With HSE06 hybrid DFT, we obtain for VO$_2$F (P1) a computed least direct gap of 3.12 eV.
Calculations on SnNbF6 (P21/c) with r²SCAN+rVV10 yield a formation energy of -3.01 eV/atom.
With r²SCAN+U, we obtain for SrGe$_2$VO$_6$ (Pbcn) a shear modulus of 52 GPa and a Young's modulus of 132 GPa.
Calculations on the (111) Sc$_4$NiZn surface (F$\bar{4}$3m) (spin-paired calculation) with r2SCAN meta-GGA yield a surface energy of 1.34 J/m2.
Calculations on the (10$\bar{1}$7) Ni$_2$FeSbO$_6$ surface (R3) with r2SCAN meta-GGA yield a surface energy of 1.33 J/m2.
With r2SCAN meta-GGA, we obtain for Sr$_3$PtTe$_4$ (C2/m) a computed band gap of 0.00 eV.
Calculations on Sc6Ir2B (Immm) with r2SCAN meta-GGA yield a volume of 18.6 Å³/atom.
Calculations on Sc$_2$GeS$_5$ (Cmmm) with r²SCAN+rVV10 yield a net magnetic moment of 0.00 μB/atom.